Crystal  Symmetry  Case  Method  Result
CsCl-type BrCs  Pm-3m  -  DFT (PBEsol)  atomic volume 38.3 Å^3/atom
AgGaO₆V₂  P4/mmm  -  PET-OMat-S (machine-learned potential)  lowest zone-center optical phonon frequency (negative if imaginary) -279.9 1/cm
Ba₂CaNb₃O₉  Cmmm  -  DFT (PBEsol)  longest center-to-vertex distance in the Ba coordination polyhedron 2.927 Å
ordered Ge₂.₅Si₀.₅N₄  R-3m  biaxially strained by +2% in the (10-10) plane, cell otherwise fixed  DFT (PBEsol)  energy relative to the unstrained structure 13.98 meV/atom; average in-plane stress (tensile positive) 11.35 GPa